Computed values

At the PBEsol+DMFT at 600 K, paramagnetic level, monoclinic Na2CoO3 (space group C2/m) (double counting: following, kelvin: 600) shows a DMFT band gap in the paramagnetic phase of 0.0 eV, a largest screened local moment along one axis from paramagnetic DMFT of 1.0 Bohr magnetons and a largest instantaneous local magnetic moment along one axis from DMFT of 1.58 Bohr magnetons. At the PBEsol+DMFT at 600 K, paramagnetic level, orthorhombic Mn2SiO4 (space group Pnma) (double counting: following, kelvin: 600) shows a DMFT band gap in the paramagnetic phase of 4.3 eV, a largest screened local moment along one axis from paramagnetic DMFT of 4.9 Bohr magnetons and a largest instantaneous local magnetic moment along one axis from DMFT of 4.89 Bohr magnetons.